First-principles data

[hybrid DFT (HSE06)] cubic CdMg3Te4 (P-43m), potassium in an interstitial position (K_i), an ordered alloy: nearest-neighbour K–Mg distance, charge state +1 = 3.08 angstrom